Computed values

| Crystal | Space group | Case | Theory | Static dielectric constant κ |
|---|---|---|---|---|
| Mg6SO3Se2 | P1 | +1% biaxial strain in the (100) plane | r2SCAN meta-GGA | 8.2 |